Simulation summary

With ωB97M-V//r2SCAN+rVV10 with a CCSD(T) cluster correction, we obtain for the reaction AsH3(g) + Cl* → AsH2* + HCl(g) (exchange with a surface group; the two bonds swap partners) at a surface Ge atom next to Ge on chlorine-covered silicon (001) 2×1 surface (A = 2.36 nm² per surface cell) (remark: not checked against measurements) an energy of adsorption before reaction, with negative values for bound states of -0.15 eV, a reaction energy from separated reactants to separated products of -0.14 eV and a reaction energy ΔE, separated reactants → adsorbed products (before desorption) of 0.03 eV.
With ωB97M-V//r2SCAN+rVV10 with a CCSD(T) cluster correction, we obtain for the reaction SiH4(g) + H* → SiH3* + H2(g) (exchange with a surface group; the molecule's Si atom gives one of its own H atoms to the leaving group, and takes the surface's) at a surface Si atom on H-covered Si(001)-2×1 (2.36 nm² cell) (remark: not checked against measurements) an energy of adsorption before reaction, with negative values for bound states of -0.26 eV, a reaction energy from separated reactants to separated products of -0.14 eV, a reaction energy ΔE, separated reactants → adsorbed products (before desorption) of -0.18 eV and a desorption energy of the gas-phase product of 0.04 eV.
Calculations on the etch step (*O)Si(CH3)3 + HF(g) → (*O)SiF(CH3)2 + CH4(g) (HF replacing CH3) on methyl-capped low-cristobalite SiO2(101) with 2.4 trimethylsiloxyl groups and 2.4 OH per nm² (surface area of 1.63 nm² per cell) with r2SCAN+rVV10 (remark: not checked against measurements) yield an energy of adsorption before the reaction step (negative if bound) of -0.41 eV, a reaction energy from the separated reactants to the separated products of -1.80 eV, a reaction energy from the separated reactants to the separated products, at the best site found of -2.02 eV and a reaction energy before product desorption, relative to the separated reactants of -1.97 eV.
Calculations on the etch step HF(g) → F (on 1 Al) + H (on 1 O) (HF splitting its H-F bond, starting over Al and O) on amorphous Al2O3 surface with an OH density of 7.2 nm⁻² (surface area of 1.11 nm² per cell) with rev-vdW-DF2//r2SCAN+rVV10 (remark: not checked against measurements; one patch of a glass that a learned potential made; the surface is metastable, as it has a lower form) yield an energy of adsorption before the reaction step (negative if bound) of -0.90 eV, an E(product) − E(separated reactants) of -0.93 eV and a reaction energy of the same dissociation from separated reactants to the lowest-energy product found (bonding may differ from the equation) of -1.24 eV.
With HSE06-D3(BJ)//r2SCAN+rVV10, we obtain for the etch step SF6(g) → F (on 1 Ti) + SF5 (on 1 O) (SF6 breaking its S-F bond) on bare anatase TiO2(101) surface (surface area of 1.16 nm² per cell) (remark: not checked against measurements) an energy of adsorption before the reaction step (negative if bound) of -0.33 eV and an E(product) − E(separated reactants) of -1.22 eV.
Calculations on the reaction MoCl5 → MoCl4* + Cl* (dissociative adsorption) on monoclinic-phase HfO2(-111) with no adsorbates (A = 1.31 nm² per surface cell) with r2SCAN+rVV10 (remark: not checked against measurements) yield an energy of adsorption before reaction, with negative values for bound states of -3.59 eV and an energy of the product relative to the separated reactants of -3.83 eV.
Calculations on the etch step (*Ge)2GeF2 + HF(g) → (*Ge)GeF3 + *GeH (HF breaking the Ge-Ge back bond; once the site has reacted with 1 HF) on Ge(111) with a monolayer of H (one on each outermost Ge atom) (simulation cell of 1.25 nm²) with rev-vdW-DF2//r2SCAN+rVV10 (remark: not checked against measurements) yield an energy change on adsorption of the intact reactant (negative if bound) of -0.39 eV and an E(product) − E(separated reactants) of 0.02 eV.
Calculations on the etch step (*N)2(*NH)ZrF + H2O(g) → (*N)2ZrF(OH)···*NH2 (H2O adding across the Zr-N back bond (to *NH); Zr in place of the reacting Si atom; the site also has a dative bond to *NH) on (0001)-oriented β-Si3N4 covered by NH2 and NH species at respective areal densities of 6.0 and 6.0 per nm² (simulation cell of 1.50 nm²) with rev-vdW-DF2//r2SCAN+rVV10 (remark: not checked against measurements) yield an energy change on adsorption of the intact reactant (negative if bound) of -0.66 eV and an E(product) − E(separated reactants) of -0.97 eV.